Calculated properties

We ran vdW-DF2 on Zr3SnN (space group Cmcm) and found that its mean density of states in a window of roughly ±0.2 eV centred on E_F is 0.460 states/eV per atom.
When FePt3 (space group I4/mmm) is calculated with OFR2, the mean density of states in a window of roughly ±0.2 eV centred on E_F is 1.000 states/eV per atom, the average Fermi velocity is 2.798 10⁵ m/s, the spin polarization near E_F is -3.10 % and the maximum spin magnetic moment on a single atom is 3.243 Bohr magnetons. As measured, FePt3 (phase not stated) has an ordered moment of 3.3 μB (for Fe).